Calculated properties

NbSn2S6 [P-31m]; rev-vdW-DF2; cell volume per atom: 22.4 Å3/atom